Calculated properties

DFT (r2SCAN) predicts that RbBiO3 [Pm-3m] (element: O) has an average O 1s screening shift of 0.15 eV.
DFT (r2SCAN) predicts that LuCuO2 [R-3m] has an average O 1s screening shift of 1.52 eV.
DFT (r2SCAN) gives CuScO2 [Pna21] an average O 1s screening shift of 1.18 eV.
DFT (r2SCAN) gives Ba2Fe2GeO7 [P21] (element: O) an average O 1s screening shift of 1.44 eV.
DFT (r2SCAN) predicts that (H3O)Mn7FeO16 [P1] (element: O) has an average O 1s screening shift of 0.80 eV.
DFT (r2SCAN) predicts that Mn4B6O13 [I-43m] (element: O) has an average O 1s screening shift of 2.58 eV.